Relaxed structures from a DFT study of Al on Ta's site in a stack of amorphous SiO2 between TaN(001) electrodes with 4.0 more O per nm²

They can include metastable forms and reference structures, such as a clean host or a free molecule. Learned potentials proposed many of the starting structures, and made any amorphous part.

A periodic cell (AlN65O104Si47Ta64), relaxed in r2SCAN:
281
Lattice="11.2093 0 0 0 11.2093 0 0.1542 0.5646 28.8184" pbc="T T T"
Ta 10.773 2.944 0.026
Ta 9.912 7.315 0.03
N 0.898 7.623 0.045
N 0.01 0.755 0.055
N 8.627 2.39 0.051
N 1.725 3.265 0.055
N 6.02 4.217 0.066
N 10.29 5.098 0.136
N 3.375 5.994 0.089
N 7.717 6.842 0.103
Ta 7.232 8.982 0.105
Ta 9.107 0.22 0.198
Ta 2.238 1.068 0.207
N 8.189 4.727 1.631
N 6.439 2.037 2.101
N 4.045 3.94 2.084
N 1.141 5.328 2.071
N 5.531 6.398 2.13
Ta 5.216 8.627 2.053
Ta 9.553 9.501 2.119
Ta 2.639 10.285 2.084
N 8.856 0.497 2.236
Ta 4.184 1.739 2.163
N 10.845 2.897 2.171
Ta 1.905 3.294 2.235
Ta 3.253 5.965 2.235
N 9.923 7.29 2.207
N 3.057 8.13 2.197
Ta 6.799 10.948 2.159
Ta 11.075 0.652 2.266
Ta 8.585 2.668 2.286
Ta 6.204 4.263 2.289
Ta 10.197 5.051 2.296
Ta 7.763 6.692 2.322
Ta 0.962 7.528 2.274
N 7.441 8.852 2.296
N 0.543 9.747 2.279
N 4.694 10.807 2.288
N 2.005 1.145 2.361
N 4.452 1.557 4.343
Ta 6.505 2.242 4.262
Ta 10.622 2.994 4.253
Ta 3.814 3.702 4.252
Ta 1.338 5.625 4.264
Ta 5.748 6.347 4.284
Ta 9.838 7.072 4.335
N 5.069 8.4 4.255
N 9.415 9.23 4.34
N 6.927 11.259 4.332
Ta 9.158 0.234 4.4
N 0.083 0.951 4.419
N 1.606 3.441 4.435
Ta 8.193 4.651 4.419
N 3.567 5.892 4.437
N 0.695 7.777 4.431
N 2.567 10.264 4.363
N 8.606 2.413 4.549
Ta 2.908 8.014 4.532
Ta 7.218 9.033 4.518
Ta 0.286 9.951 4.509
Ta 4.803 10.546 4.495
Ta 2.259 1.317 4.59
N 5.97 4.267 4.585
N 7.763 6.858 4.628
N 10.405 5.045 4.659
Ta 4.157 1.701 6.536
N 6.39 1.998 6.512
Ta 5.321 8.645 6.484
N 9.029 0.411 6.63
Ta 11.109 0.66 6.574
Ta 1.86 3.232 6.609
N 3.908 3.883 6.555
N 8.219 4.567 6.572
N 1.299 5.458 6.638
Ta 3.324 6.035 6.624
N 10.028 7.242 6.642
Ta 1.034 7.647 6.571
Ta 9.355 9.48 6.572
Ta 2.524 10.151 6.596
N 4.704 10.759 6.629
Ta 6.994 11.034 6.553
N 2.038 1.045 6.742
N 10.822 2.862 6.66
N 5.61 6.398 6.702
N 3.232 8.14 6.668
N 0.33 9.723 6.697
Ta 8.561 2.503 6.838
Ta 6.024 4.204 6.832
N 7.381 8.821 6.788
Ta 10.413 5.043 6.878
Ta 7.882 6.657 6.871
N 4.341 1.68 8.674
Ta 6.567 2.163 8.674
N 3.436 5.942 8.744
N 5.239 8.588 8.658
N 9.433 9.246 8.691
N 6.728 11.133 8.653
N 11.219 0.758 8.756
Ta 10.873 3.149 8.763
N 1.839 3.383 8.831
Ta 8.246 4.659 8.796
Ta 9.801 7.163 8.801
N 0.859 7.61 8.764
Ta 2.976 8.142 8.813
Ta 0.495 9.789 8.835
N 2.489 10.29 8.833
Ta 4.592 10.633 8.785
Ta 2.208 1.281 8.895
Ta 4.129 3.867 8.914
N 8.784 2.424 8.993
Ta 5.685 6.336 8.969
N 7.717 6.847 9.046
Ta 7.365 9.259 8.957
N 6.236 4.266 9.13
Ta 1.211 5.441 9.064
N 10.277 5.135 9.229
Al 9.743 1.004 9.938
O 3.153 8.278 10.695
O 4.606 10.857 10.71
O 8.546 11.228 10.68
O 2.463 1.173 10.785
O 4.252 3.691 10.846
O 5.225 6.649 10.842
O 6.992 8.991 10.779
O 0.146 9.587 10.753
O 1.443 5.449 11.024
O 10.787 1.698 11.228
O 9.54 7.631 11.293
Si 3.648 0.519 11.687
Si 4.169 7.536 11.707
O 6.78 3.084 11.77
O 9.296 3.584 11.832
O 7.75 5.556 11.947
Si 10.495 8.908 11.917
Si 5.157 3.121 12.05
Si 6.54 9.031 12.333
Si 8.419 11.045 12.281
O 4.573 1.649 12.4
Si 8.536 6.882 12.441
Si 10.001 2.272 12.504
Si 7.905 4.031 12.523
Si 2.003 5.591 12.542
O 5.006 8.626 12.584
O 3.199 6.686 12.663
O 9.519 9.924 12.686
O 6.974 10.519 12.82
O 2.914 10.779 12.779
O 8.81 1.237 12.957
O 7.472 7.915 13.048
O 0.168 8.271 13.103
O 2.686 4.3 13.239
O 5.22 4.112 13.323
O 0.857 5.88 13.644
O 9.531 6.447 13.618
O 10.547 2.749 13.962
Si 10.999 6.989 14.036
O 8.182 3.897 14.139
Si 3.94 4.423 14.256
Si 2.482 10.747 14.307
O 1.005 11.411 14.735
Si 9.369 3.147 15.036
O 4.394 5.724 15.125
O 2.06 9.348 15.121
O 3.655 11.434 15.206
O 3.689 3.218 15.296
O 10.904 7.275 15.609
O 8.69 1.858 15.753
O 6.103 2.22 15.817
Si 0.986 10.306 15.98
O 10.048 3.994 16.256
Si 4.75 2.836 16.445
O 10.796 9.683 16.485
Si 7.359 1.584 16.607
Si 4.796 5.733 16.712
O 8.578 7.971 16.792
Si 10.206 8.159 16.77
O 7.052 11.211 16.806
Si 3.493 11.455 16.834
O 6.05 6.75 16.992
O 1.935 11.008 17.148
O 5.201 4.218 17.177
O 3.998 1.716 17.345
O 3.377 6.024 17.451
O 4.525 10.404 17.493
Si 10.789 3.671 17.677
O 1.012 4.484 17.729
Si 7.23 7.653 17.7
O 10.932 2.03 17.825
Si 6.077 10.539 17.935
O 7.456 2.268 18.096
O 10.796 7.688 18.177
O 6.598 9.049 18.177
Si 2.288 5.293 18.406
O 9.873 4.14 18.945
O 1.936 1.858 19.024
O 7.725 6.919 19.048
Si 0.447 1.279 19.084
O 6.166 11.513 19.233
O 3.125 4.206 19.285
O 1.716 6.524 19.275
O 0.462 10.889 19.36
Si 7.108 1.605 19.536
Si 0.31 7.261 19.552
Si 2.735 2.821 20.02
O 8.494 1.086 20.202
O 10.602 6.207 20.313
Si 9.772 4.848 20.406
O 10.991 1.822 20.452
O 3.958 1.869 20.451
O 0.522 8.543 20.479
O 6.341 2.621 20.576
Si 7.837 6.792 20.654
Si 0.428 10.106 20.803
O 8.254 5.241 20.855
O 7.672 10.069 21.136
O 1.784 3.257 21.272
O 6.577 7.553 21.449
O 8.903 7.795 21.443
Si 8.774 11.236 21.393
Si 5.129 2.042 21.536
O 10.235 10.552 21.492
Si 0.266 2.807 21.614
O 10.409 4.005 21.621
O 1.688 10.367 21.819
Si 7.65 8.707 21.995
O 5.919 0.854 22.322
O 8.491 0.753 22.827
O 4.24 2.662 22.784
O 0.237 2.005 22.995
Si 2.238 10.274 23.355
Si 7.053 1.074 23.478
O 7.635 9.245 23.514
O 3.458 11.364 23.521
O 2.791 8.837 23.904
Si 3.685 1.709 24.016
O 7.06 2.579 24.094
O 0.934 10.544 24.263
Si 0.715 2.273 24.503
O 2.271 1.955 24.728
O 0.77 3.87 24.72
O 6.64 11.333 24.701
O 8.583 7.566 24.927
O 5.731 4.633 25.023
O 3.96 6.689 24.978
O 5.106 9.124 24.994
Si 8.366 9.157 24.965
Si 3.717 8.298 25.132
O 9.649 10.133 25.076
O 4.735 2.081 25.188
O 10.487 5.802 25.161
Si 6.04 3.053 25.277
O 10.984 1.305 25.425
Si 11.071 10.869 25.408
Si 5.95 10.291 25.711
Si 0.291 4.809 25.919
Si 4.831 5.665 25.901
Si 9.374 6.637 25.942
O 7.351 9.532 26.259
O 3.133 8.575 26.647
O 8.427 5.567 26.701
O 6.658 2.803 26.764
O 1.292 5.729 26.821
O 0.389 10.399 26.847
O 5.093 11.051 26.811
O 3.995 4.655 26.872
O 5.701 6.655 26.865
O 10.831 3.739 26.95
O 10.067 7.68 26.96
Ta 8.264 4.955 28.492
Ta 3.197 8.734 28.557
N 5.323 8.988 28.614
N 4.476 2.144 28.74
Ta 6.555 2.616 28.681
Ta 1.414 6.022 28.729
N 9.503 9.932 28.695
N 2.672 10.758 28.665
Ta 3.961 4.324 28.776
Ta 5.826 6.958 28.756
Ta 0.451 10.317 28.777
Ta 4.893 11.113 28.766
N 7.057 11.736 28.774

A periodic cell (AlN65O104Si47Ta64), relaxed in r2SCAN:
281
Lattice="11.2093 0 0 0 11.2093 0 0.1542 0.5646 28.8184" pbc="T T T"
Ta 10.743 2.904 0.041
Ta 9.898 7.274 0.046
N 0.008 0.72 0.073
N 8.604 2.349 0.08
N 1.703 3.242 0.07
N 6.001 4.177 0.075
N 3.353 5.945 0.099
N 7.694 6.796 0.111
N 0.876 7.59 0.06
Ta 7.174 8.912 0.084
Ta 9.085 0.164 0.234
Ta 2.217 1.042 0.215
N 10.269 5.048 0.154
N 8.164 4.684 1.645
Ta 5.151 8.556 1.985
N 6.417 2.009 2.111
N 4.028 3.88 2.098
N 1.112 5.295 2.089
N 5.51 6.359 2.137
Ta 9.534 9.486 2.134
Ta 2.625 10.281 2.087
Ta 4.152 1.681 2.156
N 10.817 2.864 2.202
Ta 1.876 3.263 2.243
N 9.905 7.261 2.213
N 3.015 8.1 2.188
N 7.395 8.815 2.23
Ta 6.813 10.945 2.2
Ta 11.047 0.599 2.262
Ta 8.569 2.621 2.31
Ta 6.189 4.23 2.301
Ta 10.16 5.019 2.318
Ta 3.244 5.917 2.255
Ta 7.744 6.655 2.341
Ta 0.951 7.485 2.282
N 0.528 9.703 2.252
N 4.697 10.755 2.275
N 8.868 0.445 2.362
N 1.977 1.126 2.377
N 5.032 8.365 4.22
N 4.423 1.525 4.33
Ta 6.483 2.209 4.276
Ta 10.602 2.951 4.29
Ta 3.775 3.667 4.281
Ta 1.314 5.584 4.273
Ta 5.735 6.319 4.305
Ta 9.821 7.028 4.329
N 9.397 9.218 4.336
N 2.557 10.257 4.343
N 0.058 0.903 4.38
N 0.673 7.735 4.441
Ta 7.168 9.004 4.431
N 6.916 11.233 4.362
N 1.563 3.417 4.455
Ta 8.165 4.625 4.474
N 3.544 5.872 4.453
Ta 2.892 8.008 4.528
Ta 0.3 9.917 4.486
Ta 4.793 10.521 4.474
Ta 9.121 0.234 4.626
Ta 2.214 1.302 4.598
N 8.588 2.383 4.572
N 5.925 4.237 4.579
N 10.387 5.01 4.678
N 7.753 6.827 4.652
Ta 5.298 8.625 6.449
Ta 4.127 1.674 6.529
N 6.311 1.925 6.479
Ta 9.374 9.469 6.536
Ta 11.154 0.7 6.56
Ta 1.782 3.201 6.625
N 3.866 3.847 6.575
Ta 3.297 5.999 6.627
Ta 1.001 7.622 6.581
Ta 2.482 10.098 6.554
N 4.66 10.728 6.631
Ta 6.954 11.034 6.579
N 8.243 4.622 6.671
N 1.288 5.424 6.663
N 5.591 6.362 6.671
N 9.973 7.225 6.655
N 3.207 8.102 6.698
N 7.384 8.858 6.678
N 0.313 9.726 6.72
N 2.053 1.018 6.78
Ta 8.456 2.455 6.804
N 10.759 2.861 6.769
Ta 6.04 4.106 6.82
Ta 10.445 5.029 6.937
Ta 7.791 6.753 6.915
N 9.05 0.375 6.972
N 6.687 11.105 8.604
N 4.279 1.652 8.654
Ta 6.576 2.166 8.652
N 3.469 5.892 8.719
N 5.161 8.586 8.656
N 9.454 9.385 8.724
N 11.195 0.676 8.778
Ta 8.206 4.763 8.822
Ta 9.838 7.178 8.826
N 0.841 7.526 8.788
Ta 2.898 8.139 8.84
N 2.569 10.288 8.753
Ta 4.707 10.629 8.818
Ta 2.086 1.283 8.939
N 8.667 2.633 8.888
N 1.803 3.325 8.873
Ta 4.092 3.811 8.916
Ta 7.305 8.862 8.906
Ta 0.563 9.69 8.88
Ta 1.222 5.351 9.045
Ta 5.699 6.445 8.951
Al 9.342 11.332 8.962
Ta 10.775 3.007 9.058
N 6.142 4.332 9.071
N 7.787 6.83 9.224
N 10.269 5.107 9.259
O 8.539 0.333 10.447
O 3.186 8.324 10.701
O 4.613 10.876 10.716
O 2.434 1.129 10.802
O 4.201 3.685 10.838
O 5.257 6.722 10.823
O 7.057 9.046 10.767
O 0.266 9.474 10.781
O 10.992 2.509 10.99
O 1.508 5.482 11.006
O 9.534 7.689 11.409
Si 3.646 0.525 11.7
Si 4.241 7.626 11.715
O 6.732 3.221 11.773
O 9.15 3.97 11.773
Si 10.48 8.998 11.947
Si 8.485 11.328 12.019
Si 5.118 3.158 12.057
O 7.522 5.801 12.222
Si 10.038 2.693 12.27
Si 6.626 9.249 12.308
O 4.559 1.673 12.395
O 9.557 10.197 12.435
Si 2.032 5.695 12.521
O 5.1 8.745 12.547
O 8.974 1.51 12.649
Si 7.775 4.226 12.585
Si 8.489 7.044 12.597
O 7.045 10.797 12.622
O 3.275 6.75 12.66
O 2.933 10.774 12.791
O 7.58 8.244 13.161
O 5.153 4.148 13.326
O 2.626 4.408 13.309
O 11.212 8.492 13.29
O 0.842 6.088 13.532
O 9.489 6.538 13.746
O 10.532 3.023 13.806
Si 10.971 7.098 14.093
O 8.115 3.962 14.167
Si 3.904 4.477 14.291
Si 2.497 10.764 14.319
O 1.023 11.424 14.753
Si 9.373 3.212 14.955
O 4.405 5.765 15.148
O 2.095 9.366 15.138
O 3.67 11.473 15.198
O 3.689 3.257 15.323
O 8.716 1.874 15.629
O 10.978 7.265 15.689
O 6.125 2.245 15.8
Si 1.014 10.318 15.998
O 10.062 3.979 16.23
Si 4.778 2.859 16.444
Si 7.412 1.601 16.538
O 10.829 9.693 16.512
Si 4.819 5.753 16.73
O 7.096 11.227 16.742
O 8.613 7.975 16.785
Si 10.239 8.171 16.808
Si 3.525 11.477 16.828
O 6.07 6.774 16.997
O 5.239 4.237 17.18
O 1.972 11.024 17.156
O 4.035 1.734 17.345
O 4.572 10.417 17.449
O 3.399 6.026 17.471
Si 10.803 3.663 17.65
O 1.03 4.477 17.708
Si 7.263 7.667 17.69
O 10.947 2.021 17.811
Si 6.126 10.559 17.879
O 7.543 2.262 18.042
O 10.783 7.723 18.238
O 6.65 9.076 18.151
Si 2.296 5.287 18.404
O 9.899 4.146 18.924
O 1.95 1.851 19.014
O 7.748 6.928 19.037
Si 0.464 1.266 19.068
O 6.209 11.535 19.174
O 3.125 4.202 19.291
O 1.72 6.518 19.268
O 0.484 10.874 19.354
Si 7.156 1.617 19.486
Si 0.327 7.259 19.582
Si 2.747 2.809 20.015
O 8.518 1.084 20.189
O 10.63 6.194 20.339
O 11.006 1.804 20.437
O 3.982 1.863 20.424
Si 9.79 4.839 20.392
O 6.368 2.626 20.52
O 0.563 8.532 20.515
Si 7.857 6.787 20.64
O 8.27 5.234 20.833
Si 0.449 10.103 20.803
O 7.686 10.064 21.125
O 1.798 3.224 21.278
O 6.597 7.545 21.436
O 8.922 7.791 21.429
Si 8.79 11.231 21.38
Si 5.166 2.041 21.494
O 10.249 10.542 21.482
Si 0.272 2.786 21.602
O 10.414 3.981 21.604
O 1.704 10.38 21.821
Si 7.668 8.7 21.98
O 5.959 0.856 22.277
O 8.511 0.738 22.82
O 4.279 2.646 22.755
O 0.217 1.992 22.988
Si 2.265 10.256 23.349
Si 7.067 1.056 23.46
O 7.654 9.222 23.503
O 3.493 11.338 23.508
O 2.81 8.812 23.889
Si 3.707 1.692 23.978
O 7.077 2.552 24.099
O 0.968 10.518 24.273
Si 0.723 2.249 24.487
O 2.285 1.945 24.667
O 0.766 3.839 24.742
O 6.623 11.3 24.66
O 8.574 7.538 24.937
O 5.73 4.602 25.028
O 3.951 6.651 24.975
O 5.107 9.084 25.01
Si 8.375 9.132 24.958
Si 3.713 8.262 25.133
O 9.668 10.099 25.061
O 4.738 2.059 25.167
O 10.46 5.756 25.176
Si 6.044 3.023 25.272
O 11.009 1.275 25.421
Si 11.086 10.84 25.398
Si 5.949 10.271 25.695
Si 0.27 4.771 25.936
Si 4.82 5.627 25.902
Si 9.353 6.601 25.955
O 7.359 9.525 26.245
O 3.104 8.53 26.639
O 8.406 5.532 26.716
O 6.651 2.763 26.766
O 1.263 5.697 26.84
O 0.381 10.366 26.849
O 5.105 11.049 26.794
O 3.982 4.615 26.876
O 5.687 6.614 26.866
O 10.81 3.698 26.969
O 10.051 7.639 26.974
Ta 8.24 4.915 28.506
N 5.304 8.956 28.522
Ta 3.202 8.689 28.556
N 4.465 2.103 28.738
Ta 6.542 2.58 28.677
Ta 1.391 5.995 28.746
N 9.483 9.877 28.726
N 2.676 10.716 28.685
Ta 3.954 4.279 28.779
Ta 5.791 6.937 28.757
Ta 0.44 10.282 28.768
Ta 4.923 11.072 28.756
N 7.055 11.688 28.793

A periodic cell (AlN65O104Si47Ta64), relaxed in r2SCAN:
281
Lattice="11.2093 0 0 0 11.2093 0 0.1542 0.5646 28.8184" pbc="T T T"
N 0.013 0.762 0.048
N 8.63 2.398 0.049
Ta 10.778 2.95 0.022
Ta 9.916 7.322 0.026
N 0.902 7.628 0.038
N 1.729 3.271 0.051
N 6.022 4.224 0.063
N 10.292 5.105 0.132
N 3.377 6 0.086
N 7.719 6.849 0.101
Ta 7.233 8.989 0.104
Ta 9.11 0.229 0.195
Ta 2.239 1.073 0.202
N 8.192 4.734 1.626
Ta 5.221 8.633 2.05
N 6.441 2.044 2.098
N 4.048 3.946 2.082
N 1.143 5.335 2.066
N 5.533 6.405 2.126
Ta 9.556 9.509 2.117
Ta 2.64 10.29 2.078
N 8.858 0.505 2.231
Ta 4.187 1.745 2.161
N 10.847 2.904 2.168
Ta 1.907 3.302 2.232
Ta 3.256 5.972 2.231
N 9.925 7.297 2.202
N 3.06 8.136 2.193
Ta 6.802 10.954 2.158
Ta 11.077 0.659 2.26
Ta 8.587 2.676 2.284
Ta 6.207 4.271 2.286
Ta 10.199 5.057 2.293
Ta 7.766 6.7 2.318
Ta 0.964 7.535 2.27
N 7.445 8.859 2.294
N 0.545 9.753 2.279
N 4.697 10.812 2.283
N 2.007 1.151 2.355
N 4.455 1.563 4.34
Ta 6.509 2.249 4.26
Ta 10.624 2.999 4.25
Ta 3.816 3.707 4.251
Ta 1.342 5.631 4.26
Ta 5.751 6.353 4.28
Ta 9.841 7.078 4.329
N 5.071 8.407 4.253
N 9.418 9.236 4.339
N 6.93 11.266 4.328
Ta 9.16 0.239 4.393
N 0.084 0.955 4.415
N 1.608 3.446 4.431
Ta 8.195 4.658 4.415
N 3.57 5.898 4.432
N 0.696 7.781 4.429
N 2.572 10.271 4.356
N 8.609 2.419 4.545
Ta 2.91 8.02 4.528
Ta 7.221 9.039 4.515
Ta 0.291 9.956 4.511
Ta 4.806 10.554 4.492
Ta 2.26 1.323 4.585
N 5.971 4.273 4.582
N 7.765 6.863 4.627
N 10.409 5.051 4.654
Ta 4.159 1.706 6.532
N 6.391 2.002 6.508
Ta 5.324 8.652 6.48
N 9.03 0.419 6.622
Ta 11.116 0.663 6.573
Ta 1.861 3.24 6.606
N 3.912 3.89 6.553
N 8.223 4.573 6.566
N 1.3 5.464 6.633
Ta 3.326 6.041 6.619
N 10.027 7.246 6.642
Ta 1.036 7.652 6.569
Ta 9.359 9.49 6.568
Ta 2.517 10.155 6.587
N 4.698 10.763 6.627
Ta 6.991 11.039 6.55
N 2.041 1.052 6.737
N 10.823 2.866 6.653
N 5.611 6.404 6.698
N 3.234 8.148 6.664
N 0.328 9.724 6.699
Ta 8.562 2.507 6.835
Ta 6.028 4.208 6.828
N 7.385 8.826 6.784
Ta 10.416 5.049 6.874
Ta 7.88 6.663 6.87
N 6.728 11.139 8.65
N 4.344 1.685 8.671
Ta 6.569 2.175 8.671
N 3.439 5.948 8.739
N 5.241 8.593 8.656
N 9.433 9.255 8.688
N 11.222 0.767 8.754
Ta 10.875 3.156 8.757
N 1.843 3.393 8.832
Ta 8.249 4.667 8.793
Ta 9.8 7.171 8.799
N 0.859 7.615 8.762
Ta 2.978 8.151 8.808
Ta 0.497 9.794 8.835
N 2.49 10.3 8.822
Ta 4.598 10.637 8.784
Ta 2.21 1.295 8.889
Ta 4.128 3.87 8.911
N 8.787 2.433 8.988
Ta 5.688 6.349 8.965
N 7.719 6.856 9.048
Ta 7.366 9.264 8.952
N 6.234 4.279 9.123
Ta 1.215 5.447 9.063
N 10.281 5.145 9.224
Al 9.746 1.014 9.939
O 3.154 8.288 10.691
O 4.602 10.859 10.708
O 8.546 11.245 10.682
O 2.463 1.178 10.781
O 4.255 3.693 10.842
O 5.226 6.658 10.839
O 6.995 9.003 10.776
O 0.15 9.591 10.753
O 1.443 5.46 11.022
O 10.79 1.7 11.233
O 9.544 7.635 11.29
Si 3.645 0.523 11.685
Si 4.17 7.546 11.703
O 6.783 3.085 11.763
O 9.298 3.585 11.83
O 7.753 5.559 11.942
Si 10.498 8.913 11.916
Si 5.16 3.121 12.044
Si 6.542 9.038 12.33
Si 8.421 11.054 12.281
O 4.574 1.651 12.395
Si 8.538 6.886 12.437
Si 10.004 2.276 12.508
Si 7.906 4.035 12.519
Si 2.005 5.602 12.54
O 5.007 8.636 12.581
O 3.196 6.701 12.66
O 9.519 9.929 12.681
O 6.976 10.526 12.819
O 2.907 10.786 12.778
O 8.815 1.241 12.966
O 7.473 7.919 13.041
O 0.169 8.276 13.104
O 2.692 4.309 13.228
O 5.225 4.112 13.316
O 0.859 5.885 13.645
O 9.532 6.452 13.615
O 10.549 2.761 13.965
Si 10.999 6.994 14.037
O 8.181 3.905 14.136
Si 3.945 4.43 14.246
Si 2.48 10.75 14.307
O 0.999 11.404 14.741
Si 9.369 3.159 15.037
O 4.403 5.734 15.107
O 2.07 9.349 15.125
O 3.651 11.446 15.202
O 3.69 3.23 15.291
O 10.902 7.276 15.611
O 8.691 1.872 15.757
O 6.104 2.227 15.812
Si 0.994 10.302 15.99
O 10.044 4.01 16.258
Si 4.753 2.849 16.44
O 10.813 9.671 16.511
Si 7.36 1.597 16.608
Si 4.797 5.747 16.695
O 8.572 7.984 16.782
Si 10.203 8.152 16.778
O 7.06 11.224 16.811
Si 3.497 11.466 16.83
O 6.044 6.773 16.976
O 1.943 11.014 17.149
O 5.207 4.234 17.164
O 4 1.729 17.34
O 3.375 6.036 17.427
O 4.533 10.416 17.486
Si 10.79 3.688 17.677
O 1.014 4.499 17.717
Si 7.226 7.665 17.69
O 10.931 2.047 17.825
Si 6.082 10.552 17.936
O 7.448 2.287 18.096
O 10.757 7.65 18.19
O 6.604 9.062 18.181
Si 2.291 5.31 18.389
O 1.938 1.876 19.017
O 9.888 4.162 18.952
O 7.714 6.915 19.032
Si 0.45 1.293 19.079
O 1.724 6.549 19.25
O 6.162 11.529 19.232
O 3.13 4.226 19.269
O 0.466 10.902 19.352
Si 7.102 1.622 19.536
Si 0.311 7.259 19.556
Si 2.732 2.846 20.01
O 8.492 1.105 20.196
Si 9.785 4.855 20.422
O 10.653 6.193 20.361
O 10.997 1.827 20.452
O 3.952 1.895 20.452
O 0.519 8.556 20.461
O 6.337 2.636 20.579
Si 7.837 6.805 20.637
Si 0.427 10.118 20.793
O 8.265 5.259 20.853
O 7.667 10.088 21.128
O 1.774 3.296 21.251
O 6.584 7.563 21.442
O 8.909 7.818 21.404
Si 8.774 11.252 21.385
Si 5.122 2.06 21.54
O 10.232 10.562 21.481
Si 0.271 2.812 21.613
O 10.387 3.986 21.639
O 1.685 10.372 21.814
Si 7.657 8.72 21.979
O 5.914 0.872 22.323
O 8.492 0.767 22.819
O 4.229 2.674 22.79
O 0.283 1.997 22.988
Si 2.235 10.282 23.349
Si 7.054 1.086 23.474
O 7.649 9.249 23.5
O 3.448 11.379 23.518
O 2.793 8.846 23.897
Si 3.684 1.718 24.024
O 7.066 2.588 24.093
O 0.933 10.549 24.26
Si 0.726 2.276 24.505
O 0.765 3.875 24.709
O 6.647 11.337 24.693
O 2.28 1.965 24.762
O 8.584 7.569 24.922
O 5.734 4.641 25.021
O 3.963 6.697 24.973
O 5.108 9.134 24.985
Si 8.369 9.161 24.957
Si 3.72 8.307 25.125
O 9.65 10.138 25.071
O 4.745 2.084 25.186
O 10.489 5.809 25.158
Si 6.046 3.062 25.277
O 10.981 1.312 25.416
Si 11.071 10.875 25.404
Si 5.955 10.297 25.704
Si 0.293 4.813 25.912
Si 4.833 5.673 25.897
Si 9.376 6.643 25.939
O 7.353 9.535 26.25
O 3.136 8.583 26.642
O 8.429 5.573 26.698
O 6.664 2.812 26.763
O 1.295 5.733 26.815
O 0.39 10.407 26.844
O 5.099 11.057 26.807
O 10.836 3.743 26.946
O 3.997 4.663 26.869
O 5.703 6.664 26.861
O 10.067 7.688 26.956
Ta 8.264 4.961 28.488
Ta 3.197 8.741 28.552
N 5.323 8.995 28.611
N 4.477 2.151 28.737
Ta 6.557 2.622 28.681
Ta 1.417 6.028 28.723
N 9.507 9.941 28.695
N 2.675 10.766 28.655
Ta 3.964 4.331 28.773
Ta 5.828 6.966 28.752
Ta 0.457 10.325 28.774
Ta 4.893 11.12 28.761
N 7.059 11.743 28.773
